Computed values

Fe1 Ge1 Mn2 [#216]
functional: HSE06 hybrid DFT
remark: doubtful
elastic stiffness coefficient c11: -24.86 GPa
elastic stiffness coefficient c12: 86.13 GPa
elastic stiffness coefficient c44: -68.14 GPa

Al1 Cu1 Ga1 Ni1 [#216]
functional: SevenNet-l3i5 (machine-learned potential)
elastic stiffness coefficient c11: 135.2 GPa
elastic stiffness coefficient c12: 140.7 GPa
elastic stiffness coefficient c44: 51.19 GPa

Cd1 Cu2 Mg2 [#139]
functional: DFT (PBEsol)
remark: doubtful: the cell is unstable against strain in DFT
elastic stiffness coefficient c11: 30.85 GPa
elastic stiffness coefficient c12: 81.96 GPa
elastic stiffness coefficient c13: 50.54 GPa
elastic stiffness coefficient c33: 105.4 GPa
elastic stiffness coefficient c44: -23.85 GPa

In1 Na1 S2 [#156]
functional: PET-OMat-S (machine-learned potential)
elastic stiffness coefficient c11: 76.66 GPa
elastic stiffness coefficient c12: 35.68 GPa
elastic stiffness coefficient c13: 22.65 GPa
elastic stiffness coefficient c33: 86.69 GPa
elastic stiffness coefficient c44: -4.87 GPa

Nb3Ni2 [I4/mmm]
functional: PET-OMat-S (machine-learned potential)
elastic stiffness coefficient c11: 257.2 GPa
elastic stiffness coefficient c12: 119.8 GPa
elastic stiffness coefficient c13: 136.0 GPa
elastic stiffness coefficient c33: 250.3 GPa
elastic stiffness coefficient c44: 72.95 GPa

K2SrSiO4 [I-42m]
functional: SOGGA11
remark: doubtful: the cell is unstable against strain in DFT
elastic stiffness coefficient c11: 51.40 GPa
elastic stiffness coefficient c12: 11.06 GPa
elastic stiffness coefficient c13: 13.12 GPa
elastic stiffness coefficient c33: 142.5 GPa
elastic stiffness coefficient c44: -4.57 GPa

As2 Ca1 Si1 [#122]
functional: DFT (PBEsol)
remark: doubtful: the cell is unstable against strain in DFT
elastic stiffness coefficient c11: 124.0 GPa
elastic stiffness coefficient c12: 49.43 GPa
elastic stiffness coefficient c13: 35.17 GPa
elastic stiffness coefficient c33: 41.27 GPa
elastic stiffness coefficient c44: 16.05 GPa

PRhF6 [R-3]
functional: SevenNet-0 (machine-learned potential)
elastic stiffness coefficient c11: 20.23 GPa
elastic stiffness coefficient c12: 50.54 GPa
elastic stiffness coefficient c13: 34.18 GPa
elastic stiffness coefficient c33: 66.06 GPa
elastic stiffness coefficient c44: -28.70 GPa

Cu1 P1 Sr1 [#216]
functional: DFT (PBEsol)
remark: doubtful: the cell is unstable against strain in DFT
elastic stiffness coefficient c11: 97.25 GPa
elastic stiffness coefficient c12: 33.88 GPa
elastic stiffness coefficient c44: -128.8 GPa

O4 Sr3 Zn1 [#121]
functional: PET-MAD-S 1.6 (machine-learned potential)
remark: doubtful: the cell is unstable against strain in DFT
elastic stiffness coefficient c11: 206.3 GPa
elastic stiffness coefficient c12: 73.79 GPa
elastic stiffness coefficient c13: 52.71 GPa
elastic stiffness coefficient c33: 56.64 GPa
elastic stiffness coefficient c44: 10.85 GPa

B1 K1 Na2 P2 [#139]
functional: DFT (PBEsol)
remark: doubtful: the cell is unstable against strain in DFT
elastic stiffness coefficient c11: 40.02 GPa
elastic stiffness coefficient c12: 7.91 GPa
elastic stiffness coefficient c13: 20.83 GPa
elastic stiffness coefficient c33: 57.44 GPa
elastic stiffness coefficient c44: -8.94 GPa

Cs1 Cu1 I2 [#129]
functional: DFT (PBEsol)
elastic stiffness coefficient c11: 25.63 GPa
elastic stiffness coefficient c12: 29.40 GPa
elastic stiffness coefficient c13: 5.52 GPa
elastic stiffness coefficient c33: 29.40 GPa
elastic stiffness coefficient c44: 2.14 GPa

C1 Ge4 Sn1 [#119]
functional: DFT (PBEsol)
remark: doubtful: the cell is unstable against strain in DFT
elastic stiffness coefficient c11: 74.30 GPa
elastic stiffness coefficient c12: 99.13 GPa
elastic stiffness coefficient c13: 57.01 GPa
elastic stiffness coefficient c33: 118.1 GPa
elastic stiffness coefficient c44: 46.20 GPa

As3 Ca4 Cs1 [#123]
functional: PET-OMAD-S (machine-learned potential)
elastic stiffness coefficient c11: 55.09 GPa
elastic stiffness coefficient c12: 12.88 GPa
elastic stiffness coefficient c13: 10.42 GPa
elastic stiffness coefficient c33: 35.82 GPa
elastic stiffness coefficient c44: 0.13 GPa

Au3In2Sn [R32]
functional: PET-OMat-S (machine-learned potential)
elastic stiffness coefficient c11: 68.25 GPa
elastic stiffness coefficient c12: 61.75 GPa
elastic stiffness coefficient c13: 60.49 GPa
elastic stiffness coefficient c33: 101.3 GPa
elastic stiffness coefficient c44: 0.12 GPa

In2 Ni1 Zr3 [#164]
functional: DFT (PBEsol)
remark: doubtful: the cell is unstable against strain in DFT
elastic stiffness coefficient c11: 134.9 GPa
elastic stiffness coefficient c12: 126.9 GPa
elastic stiffness coefficient c13: 90.40 GPa
elastic stiffness coefficient c33: 164.4 GPa
elastic stiffness coefficient c44: 7.03 GPa

Cu1 Mo2 Ru1 [#225]
functional: BEEF-vdW
remark: doubtful: the cell is unstable against strain in DFT
elastic stiffness coefficient c11: 162.3 GPa
elastic stiffness coefficient c12: 253.7 GPa
elastic stiffness coefficient c44: 82.98 GPa

Rb2TaMnF6 [Fm-3m]
functional: DFT (PBEsol)
remark: doubtful: the cell is unstable against strain in DFT
elastic stiffness coefficient c11: 109.1 GPa
elastic stiffness coefficient c12: 47.90 GPa
elastic stiffness coefficient c44: -227.1 GPa

In1 Nb1 Zr1 [#107]
functional: HSE06 hybrid DFT
remark: doubtful: the cell is unstable against strain in DFT
elastic stiffness coefficient c11: 84.79 GPa
elastic stiffness coefficient c12: 214.1 GPa
elastic stiffness coefficient c13: 93.00 GPa
elastic stiffness coefficient c33: 170.3 GPa
elastic stiffness coefficient c44: 80.06 GPa

Ca1 In1 Zn3 [#107]
functional: SevenNet-l3i5 (machine-learned potential)
elastic stiffness coefficient c11: 49.93 GPa
elastic stiffness coefficient c12: 38.30 GPa
elastic stiffness coefficient c13: 44.39 GPa
elastic stiffness coefficient c33: 69.54 GPa
elastic stiffness coefficient c44: -1.64 GPa

MgPd2Cu [Fm-3m]
functional: EAM (force field)
elastic stiffness coefficient c11: 124.4 GPa
elastic stiffness coefficient c12: 133.5 GPa
elastic stiffness coefficient c44: 49.53 GPa

Cu1 Hf1 Pd1 Sn2 [#119]
functional: PET-OMat-S (machine-learned potential)
remark: doubtful: the cell is unstable against strain in DFT
elastic stiffness coefficient c11: 96.92 GPa
elastic stiffness coefficient c12: 118.0 GPa
elastic stiffness coefficient c13: 97.00 GPa
elastic stiffness coefficient c33: 124.4 GPa
elastic stiffness coefficient c44: 18.02 GPa

Au1 F6 Ru1 [#148]
functional: MACE-MPA-0 (machine-learned potential)
remark: not the ground state
elastic stiffness coefficient c11: 16.85 GPa
elastic stiffness coefficient c12: 15.62 GPa
elastic stiffness coefficient c13: 15.46 GPa
elastic stiffness coefficient c33: 29.51 GPa
elastic stiffness coefficient c44: -6.37 GPa

C1 Ge1 Pt2 Ti2 [#160]
functional: PET-OMAD-S (machine-learned potential)
remark: doubtful: the cell is unstable against strain in DFT
elastic stiffness coefficient c11: 225.1 GPa
elastic stiffness coefficient c12: 154.2 GPa
elastic stiffness coefficient c13: 137.1 GPa
elastic stiffness coefficient c33: 245.9 GPa
elastic stiffness coefficient c44: -78.36 GPa

Ni1 Pd1 Sn2 [#123]
functional: PET-OMat-S (machine-learned potential)
elastic stiffness coefficient c11: 117.4 GPa
elastic stiffness coefficient c12: 92.86 GPa
elastic stiffness coefficient c13: 96.27 GPa
elastic stiffness coefficient c33: 109.3 GPa
elastic stiffness coefficient c44: -2.02 GPa

In1 Mo1 Zn2 [#123]
functional: DFT (PBEsol)
remark: doubtful: the cell is unstable against strain in DFT
elastic stiffness coefficient c11: 190.8 GPa
elastic stiffness coefficient c12: 76.40 GPa
elastic stiffness coefficient c13: 55.72 GPa
elastic stiffness coefficient c33: 117.5 GPa
elastic stiffness coefficient c44: -57.80 GPa

Ba3 Ge2 O14 Sb1 Sc3 [#150]
functional: DFT (PBEsol)
remark: doubtful: the cell is unstable against strain in DFT
elastic stiffness coefficient c11: 29.40 GPa
elastic stiffness coefficient c12: 153.3 GPa
elastic stiffness coefficient c13: 54.00 GPa
elastic stiffness coefficient c33: 157.0 GPa
elastic stiffness coefficient c44: -23.99 GPa

Ge1 Mo2 Si1 Ti2 [#99]
functional: DFT (PBEsol)
remark: doubtful: the cell is unstable against strain in DFT
elastic stiffness coefficient c11: 196.3 GPa
elastic stiffness coefficient c12: 252.6 GPa
elastic stiffness coefficient c13: 94.86 GPa
elastic stiffness coefficient c33: 368.1 GPa
elastic stiffness coefficient c44: 61.43 GPa

Ni1 Pt1 Ru1 Si3 [#160]
functional: PET-OMat-S (machine-learned potential)
elastic stiffness coefficient c11: 150.2 GPa
elastic stiffness coefficient c12: 146.3 GPa
elastic stiffness coefficient c13: 107.2 GPa
elastic stiffness coefficient c33: 188.3 GPa
elastic stiffness coefficient c44: 52.29 GPa

Cu2NiO2 [R-3m]
functional: DFT (PBEsol)
remark: doubtful: the cell is unstable against strain in DFT
elastic stiffness coefficient c11: 229.4 GPa
elastic stiffness coefficient c12: 147.9 GPa
elastic stiffness coefficient c13: 152.4 GPa
elastic stiffness coefficient c33: 257.7 GPa
elastic stiffness coefficient c44: -61.75 GPa

Al1 F6 Li1 Tl2 [#225]
functional: DFT (PBEsol)
elastic stiffness coefficient c11: 53.69 GPa
elastic stiffness coefficient c12: 53.69 GPa
elastic stiffness coefficient c44: 31.82 GPa

Ca1 Hg2 Mg2 [#139]
functional: PET-MAD-S 1.6 (machine-learned potential)
elastic stiffness coefficient c11: 43.59 GPa
elastic stiffness coefficient c12: 45.99 GPa
elastic stiffness coefficient c13: 37.18 GPa
elastic stiffness coefficient c33: 85.10 GPa
elastic stiffness coefficient c44: 21.74 GPa